Q: What does PBE+D3 give for the ordered In0.5Al0.5P0.5As0.5(11-20) surface [No. 156] (4.1 Å thick film)?
A: The calculated Eg^dir is 2.044 eV.

Q: What does PBE0@PBE give for a 2D sheet of CdI2-type stannic selenide (3L)?
A: The calculated Eg^dir is 2.205 eV.
When bulk SnSe2 (CdI2 type, P-3m1) is measured, the smallest direct gap is 1.97 eV (single crystal, 77 K, allowed direct transitions, optical absorption edge).

Q: What does HSE06@PBE give for lithium tetrathiophosphate [No. 121]?
A: The calculated Eg^dir is 3.927 eV.

Task: estimate the DFT (PBEsol) result for a (100) slab of ordered Ga0.5Al0.5N (film thickness ca. 10 Å, Miller–Bravais indices {11-20} in the hexagonal parent, Sb substitution at the outermost Al positions).
Answer: calculated Eg^dir 2.286 eV

Q: What does HSE06@PBE give for GeS2 [P42/nmc]?
A: The calculated Eg^dir is 2.254 eV.

Task: estimate the DFT (PBE) result for the MgTaNbO6(100) surface [No. 102] (4.8 Å thick film).
Answer: calculated Eg^dir 3.124 eV

Q: What does WC give for rock-salt lead monosulfide?
A: The calculated Eg^dir is 0.327 eV.
In experiments on PbS (Fm-3m), the smallest direct gap is 0.41 eV (rocksalt, 300 K).

Q: What does DFT (r2SCAN) give for the α-cristobalite germanium(IV) oxide(001) surface [No. 92] (14.4 Å thick film)?
A: The calculated Eg^dir is 2.798 eV.
Experiment gives bulk GeO2 (rutile, P42/mnm) an optical gap of 5.35 eV (direct-allowed transition).